With GGA-PBEsol, we obtain for chromium manganese gold nitride (CrMn2AuN) (P2) an electronic DOS in a window of about ±0.4 eV centered on the Fermi energy of 0.834 states/eV per atom and a largest single-site spin moment (m_max) of 2.661 Bohr magnetons.
Calculations on a substitutional As impurity at the Te site (next to 4 Hg) in cadmium mercury telluride (CdHg4Te5) (I-4) (1 in every 15 substituted) with HSE yield a calculated highest occupied to lowest unoccupied eigenvalue gap of 0.000 eV.